According to PET-OMat-S (machine-learned potential), YGa<sub>2</sub>N<sub>3</sub> (P2<sub>1</sub>/m, monoclinic) has a lowest zone-center optical phonon frequency (negative if imaginary) of -95.44 cm^-1.

According to r2SCAN, Pb2SeTe (R-3m) has a lowest zone-center optical phonon frequency (negative if imaginary) of 23.13 cm^-1.

At the SevenNet-0 (machine-learned potential) level, Nb<sub>3</sub>VO<sub>8</sub> (Cmmm, orthorhombic) (remark: not the ground state) shows a lowest zone-center optical phonon frequency (negative if imaginary) of 12.32 cm^-1.

According to GFN1-xTB (tight binding), an ultrathin sheet of WMoS<sub>2</sub>Se<sub>2</sub> (+1.6% uniaxial strain along a shortest lattice vector) has a lowest zone-center optical phonon frequency (negative if imaginary) of 96.18 cm^-1.

At the PET-OMat-S (machine-learned potential) level, an ultrathin sheet of HfBiCl (+1% biaxial strain in its plane) shows a lowest zone-center optical phonon frequency (negative if imaginary) of 36.89 cm^-1.

According to LDA, a sheet of Ca2CuO2Br2 (+2.4% biaxial strain in its plane) has a lowest zone-center optical phonon frequency (negative if imaginary) of 57.00 cm^-1.

At the PET-OMAD-S (machine-learned potential) level, TlLaAsCl (R3m, rhombohedral) shows a lowest zone-center optical phonon frequency (negative if imaginary) of 53.88 cm^-1.

At the PBEsol level, potassium lutetium sulfide (KLuS<sub>2</sub>) (R-3m, rhombohedral) (at 2 GPa) shows a lowest zone-center optical phonon frequency (negative if imaginary) of 111.2 cm^-1.

At the PBEsol level, K2NaCl3 (P-3m1) (+1.5% biaxial strain in the (0001) plane) shows a lowest zone-center optical phonon frequency (negative if imaginary) of 75.66 cm^-1, an average high-frequency dielectric constant of 2.441, a directionally averaged long-wavelength refractive index of 1.562 and a double refraction (n<sub>e</sub> − n<sub>o</sub>) of 0.000.

At the r2SCAN level, Rb2Sn2O3 (R-3m) shows a lowest zone-center optical phonon frequency (negative if imaginary) of 58.55 cm^-1.

At the vdW-DF level, HfSSe (P3m1, trigonal) (+0.5% biaxial strain in the (0001) plane) shows a lowest zone-center optical phonon frequency (negative if imaginary) of 92.31 cm^-1.

According to PET-OMat-S (machine-learned potential), ScGaAl<sub>2</sub>N<sub>4</sub> (P4/mmm, tetragonal) has a lowest zone-center optical phonon frequency (negative if imaginary) of 128.2 cm^-1.

At the PET-OMat-S (machine-learned potential) level, Co<sub>3</sub>NiGe<sub>2</sub>Si<sub>2</sub> (Pm, monoclinic) shows a lowest zone-center optical phonon frequency (negative if imaginary) of 126.3 cm^-1.

At the rev-vdW-DF2 level, MoSTe (R3m) (-2.4% biaxial strain in the (0001) plane, other dimensions held) shows a lowest zone-center optical phonon frequency (negative if imaginary) of 160.5 cm^-1.

At the LDA level, ordered Na<sub>0.5</sub>K<sub>1.5</sub>S (Fd-3m, cubic) (on the lattice of NaAg3S2) shows a lowest zone-center optical phonon frequency (negative if imaginary) of 37.78 cm^-1 and a double refraction (n<sub>e</sub> − n<sub>o</sub>) of 0.000.

According to PBEsol, scandia (Sc<sub>2</sub>O<sub>3</sub>) (R-3c, rhombohedral) (-1% uniaxial strain along [0001]) has a lowest zone-center optical phonon frequency (negative if imaginary) of 208.9 cm^-1, an average high-frequency dielectric constant of 4.835, a directionally averaged long-wavelength refractive index of 2.199 and a double refraction (n<sub>e</sub> − n<sub>o</sub>) of -0.091. Experiment gives unstrained Sc2O3 (Ia-3) an electronic permittivity of 4 (square of refractive index) and a refractive index of 1.91.

According to SevenNet-0 (machine-learned potential), InAlO<sub>3</sub> (C2/m, monoclinic) has a lowest zone-center optical phonon frequency (negative if imaginary) of -78.25 cm^-1.

At the PET-OMat-S (machine-learned potential) level, Ag<sub>2</sub>Pb (Fm-3m, cubic) shows a lowest zone-center optical phonon frequency (negative if imaginary) of 74.07 cm^-1.

At the PBEsol level, KLaHf2O6 (I-42m) (+1.5% uniaxial strain along [001]) shows a lowest zone-center optical phonon frequency (negative if imaginary) of -78.16 cm^-1.

At the PET-OMat-S (machine-learned potential) level, Rb2CdHfTe4 (P-6m2) shows a lowest zone-center optical phonon frequency (negative if imaginary) of 20.42 cm^-1.

At the PET-OMat-S (machine-learned potential) level, Ba<sub>2</sub>CeCrS<sub>6</sub> (P4/mmm, tetragonal) shows a lowest zone-center optical phonon frequency (negative if imaginary) of -234.2 cm^-1.

At the PBE level, cuprite-type silver(I) oxide (-0.8% uniaxial strain along [110]) shows a lowest zone-center optical phonon frequency (negative if imaginary) of 44.54 cm^-1.

According to PBE, TaRuC<sub>2</sub> (P4/mmm, tetragonal) has a lowest zone-center optical phonon frequency (negative if imaginary) of -117.8 cm^-1.

At the PBE level, In<sub>3</sub>PSb<sub>2</sub> (I-4m2, tetragonal) (+1% biaxial strain in the (001) plane) shows a lowest zone-center optical phonon frequency (negative if imaginary) of 36.17 cm^-1.